First-principles data

diamond (Fd-3m) with 1.56% of the C atoms replaced by Al (2.8×10²¹ cm⁻³), periodic impurity array (q = 0), undoped r2SCAN latt. params., site sym. -43m by r²SCAN (remark: not checked against measurements) => average distance from Al to its nearest neighbors 1.772 angstrom, Al displacement from the substitutional site 0.00 angstrom, magnetic moment per impurity atom 0.13 μ_B, mean nearest-neighbour distance at the substitution site in the pristine host 1.541 angstrom